## Mn at the Σ5(001) twist GB in fcc Rh, boundary loaded with 1.38 solute atoms per nm²
DFT (r2SCAN) results
remark: this method missed its lab check; the functionals disagree on the sign
solute segregation energy from its most stable site in bulk Rh to the most favourable segregation site (negative for exothermic segregation): -0.17 eV

## HfCp2Cl2 adsorbed on amorphous SiO2 with 2.1 OSiMe3 and 2.1 OH per nm², adsorbed as the whole molecule, 0.69 per square nanometre
r2SCAN+rVV10 results
remark: not checked against measurements; one small patch, and a learned potential made the glass; the surface is metastable, as it has a lower form
electronic adsorption energy ΔE_ads, exothermic negative: -0.96 eV

## amorphous ternary oxide containing indium and zinc in a mole ratio of 1 to 1, Zn atom (bonded to 4 O and 1 H; to 5 O without the defect; 1.82 Å from the defect) at an O vacancy holding one H (charge +1; as H on metal; the missing O was bonded to 1 In and 3 Zn; nearest metals Zn at 1.9 Å, Zn at 2.0 Å, Zn at 2.2 Å, In at 2.4 Å and Zn at 3.0 Å)
DFT (r2SCAN) results
remark: not checked against measurements; a learned potential made the glass; without the cell's charged background, about 0.2 eV higher per unit of positive charge; with the core hole its sign may differ
initial-state Zn 1s core-level binding energy shift relative to the Zn average in the defect-free film: 0.23 eV
change in the atom's initial-state Zn 1s binding energy on introducing the defect: 0.88 eV

## clean Cu(111) compared with amorphous SiO2 with an OH density of 4.1 nm⁻², initial uptake of HfCl4 after the inhibitor 2,2,6,6-tetramethyl-3,5-heptanedione (enol) (100 Pa; a layer with a one-molecule gap in each cell wherever it stays), 10 Pa precursor partial pressure
transition-state theory on optB88-vdW//r2SCAN+rVV10 (no better than guessing on published processes) results
remark: r2SCAN+rVV10 missed its lab check on sticking probabilities; first steps on ideal surfaces, not a film's selectivity; one patch of a glass that a learned potential made; the limits are for a further step that takes 1 s or no time; the slab has a lower form; this approach missed its lab check on selectivity; uptake on Cu(111) is rough; uptake on SiO2 may be too low
lower limit of log10 of the uptake-rate ratio Cu(111)/SiO2 at 150 °C: -4.0
lower limit of log10 of the uptake-rate ratio Cu(111)/SiO2 at 250 °C: -6.3
lower limit of log10 of the uptake-rate ratio Cu(111)/SiO2 at 350 °C: -10.6
log10(uptake rate on Cu(111) / uptake rate on SiO2) at 150 °C, upper limit: 0.0
log10(uptake rate on Cu(111) / uptake rate on SiO2) at 250 °C, upper limit: 0.0
log10(uptake rate on Cu(111) / uptake rate on SiO2) at 350 °C, upper limit: 0.0

## amorphous Al2O3 (7.2 F nm⁻²), reaction Al* + 3 F* + 3 Hhfac(g) → Al vacancy + Al(hfac)3(g) + 3 HF(g) at a top Al atom (originally bonded to 2 O and 2 F), in-plane supercell area: 1.11 nm2
HSE06-D3(BJ)//r2SCAN+rVV10 results
remark: r2SCAN+rVV10 missed its lab check on which materials etch; one patch of a glass that a learned potential made; the surface is metastable, as it has a lower form
overall energy of reaction per atom etched: 1.75 eV

## (110)-oriented silicon with hydrogen surface termination outside the reaction site, band of the Si-H stretch of SiH bonded to three Si (2 modes per cell) at the reacting site after the step Cl* + H* → HCl(g) (at two bonded surface atoms (Si-Cl and Si-H)), slab model with a cell area of 1.3 nm²
DFT-PBEsol results
remark: not checked against measurements; the product may have lower forms; rough, from few k-points
IR band intensity per simulation cell (sum over both field directions parallel to the surface): 160 km/mol

## CaF2 [Fm-3m], vacancy of Ca next to interstitial F, charge -1, atom: Ca with 8 F at 2.22 to 2.74 Å, 3.7 Å from the defect
HSE06 ΔSCF on r2SCAN geometries results
remark: such values missed their lab check, which had only other elements
EB(Ca 2p) − EB(Ca 2p, perfect crystal): -0.41 eV

## gaseous Si(NHiPr)(OMe)3
PBE0-D3(BJ) results
d(Si-N), centre to ligand: 1.693 Å
d(Si-O), centre to ligand: 1.634 Å
intrinsic atomic orbital charge on the central Si: 1.75 e
Bader partial charge on the Si centre: 3.24 e

## hydroxylated hexagonal-phase La2O3 (0001) (OH coverage = 10.0 nm⁻²), reaction O-H* + ZrCp(NMe2)3 → O-Zr(C5H5)(NMe2)2* + HNMe2 (first ligand exchange), 1.20 nm² simulation cell
HSE06-D3(BJ)//r2SCAN+rVV10 results
remark: r2SCAN+rVV10 missed its lab check on barriers
Ea (relative to the adsorbed state): 0.28 eV
relative energy of the transition state (zero = separated reactants): -1.37 eV
backward barrier from the adsorbed products: 0.85 eV
energetic span δE, max(Ej − Ei) with state j after state i, desorption included: 0.58 eV

## amorphous InGaZnO4, O atom (of a hydroxyl; neighbours Ga at 1.88 Å (which has 4 O), Ga at 2.06 Å (6 O), In at 2.57 Å (6 O); H at 1.015 Å; 1.01 Å from the defect) at interstitial H (charge -1; as a hydroxyl; nearest metals Ga at 2.4 Å, Ga at 2.5 Å, Ga at 2.7 Å, In at 2.8 Å and Ga at 2.9 Å)
HSE06 on r2SCAN geometries results
remark: such values missed their lab check; a learned potential made the glass; it may ionize in a larger cell; metals trap two of the electrons, and in HSE06 such forms are almost never as stable as charge +1
¹⁷O quadrupolar coupling constant C_Q: 4.68 MHz
EFG asymmetry parameter η: 0.60

## Hf0.5Zr0.5O2 (polar orthorhombic, Pca2_1) co-doped with Y on 6.25% and Ga on 6.25% of cation sites, with charge-compensating vacancies on 3.12% of the O sublattice, stress-free cell, one SQS of composition Hf14Zr14Y2Ga2O62, uniform +P to -P reversal, polar ↔ spacer layers
DFT (r2SCAN) results
remark: not checked against measurements
energy of the polarization-reversed state with respect to the starting state, for a fixed dopant arrangement: 39.5 meV per formula unit
half the switched polarization along c: 36.9 μC/cm²

## OH-terminated amorphous HfO2 (6.7 OH nm⁻²), tetrakis(dimethylamido)hafnium adsorbed on a full inhibitor layer of (diethylamino)trimethylsilane (bound by SiMe3(NEt2) + H* → SiC3H9* + C4H11N; 2.5 per nm²), less one molecule per cell,, 1.19 nm² periodic slab model
transition-state theory on ωB97M-V//r2SCAN+rVV10 results
remark: not checked against measurements; one patch of a glass that a learned potential made; with estimated vibrations
Arrhenius activation energy for molecular desorption (250 °C): 1.04 eV
decadic logarithm of the molecular desorption rate constant in s⁻¹ at 150 °C: 6.7
decadic logarithm of the molecular desorption rate constant in s⁻¹ at 250 °C: 9.1
decadic logarithm of the molecular desorption rate constant in s⁻¹ at 350 °C: 10.7